Within r²SCAN, a defect pair of a Ga antisite on the As site and C substituting for As (GaAs–CAs) in GaAs (charge +1, atom: Ga with 4 Ga at 2.41 to 2.73 Å, part of the defect) (remark: the ground state's spin is unsure) is found to have a Bader charge of Ga (ground state) of 0.03 e.